Al<sub>3</sub>B<sub>2</sub>LiO<sub>10</sub>Si (No. 4) | r²SCAN | density: 3.69 g/cm^3 | energy above the convex hull of competing phases: 26 meV atom⁻¹ | E<sub>coh</sub> per atom: 6.37 eV atom⁻¹
MnN<sub>2</sub>Ta (No. 63) | r2SCAN+rVV10 | density: 10.67 g/cm^3 | energy above the convex hull of competing phases: 80 meV atom⁻¹ | E<sub>coh</sub> per atom: 6.33 eV atom⁻¹ | density of states at the Fermi energy: 0.13 per eV per atom
bismuth sesquioxide (No. 220) | r²SCAN | density: 7.08 g/cm^3 | E<sub>coh</sub> per atom: 3.74 eV atom⁻¹ [measured: Bi2O3 (P21/c): cohesive energy = 3.61 eV per atom (heats of formation); Bi2O3 (bismite, P21/c): density = 9200 kg/m³ (298 K)]
CaSc2O4 (Fd-3m) | GGA-PBEsol | density: 3.51 g/cm^3 | energy above the convex hull of competing phases: 20 meV atom⁻¹ [measured: CaSc2O4 (Pnma): density = 3.89 g/cm³]
Pt2Ag (P-3m1) | r2SCAN+D4 | density: 17.66 g/cm^3 | energy above the convex hull of competing phases: 33 meV atom⁻¹ | density of states at the Fermi energy: 0.93 per eV per atom
N<sub>2</sub>NaNb (No. 152) | r²SCAN | density: 3.81 g/cm^3 | E<sub>coh</sub> per atom: 5.18 eV atom⁻¹
BiAs (R3) | r2SCAN+D4 | density: 7.70 g/cm^3 | density of states at the Fermi energy: 0.14 per eV per atom
Cs<sub>2</sub>NdTbTe<sub>4</sub> (No. 13) | r²SCAN | density: 5.46 g/cm^3 | energy above the convex hull of competing phases: 2 meV atom⁻¹
V2O5 (P4/nmm) | r2SCAN+U | density: 3.32 g/cm^3 | energy above the convex hull of competing phases: -58 meV atom⁻¹ [measured: V2O5 (Pmmn): density = 3.36 g/cm³ (293 K)]
ReAl2 (I4/mmm) | r²SCAN | density: 9.25 g/cm^3 | energy above the convex hull of competing phases: 76 meV atom⁻¹ | E<sub>coh</sub> per atom: 5.20 eV atom⁻¹ | density of states at the Fermi energy: 0.45 per eV per atom
Zr3Tl2B4 (P-3m1) | r2SCAN+rVV10 | density: 9.07 g/cm^3 | energy above the convex hull of competing phases: 81 meV atom⁻¹ | E<sub>coh</sub> per atom: 6.01 eV atom⁻¹ | density of states at the Fermi energy: 0.43 per eV per atom
Ni4Si (I4/m) | r²SCAN | density: 8.39 g/cm^3 | energy above the convex hull of competing phases: 58 meV atom⁻¹ | E<sub>coh</sub> per atom: 4.93 eV atom⁻¹ | density of states at the Fermi energy: 0.88 per eV per atom